DFT results

When Mo13C10 (molybdenum carbide) [Pmm2, #25] (spin-paired calculation) is calculated with r2SCAN, the density ρ is 8.89 g/cm^3, the cohesive energy is 6.50 eV per atom and the density of states at the Fermi energy is 0.354 per eV per atom.
We ran r2SCAN on a Sr4Ga2HfWO12(210) slab [P4/m, #83] and found that its γ_surf is 1.35 J/m2.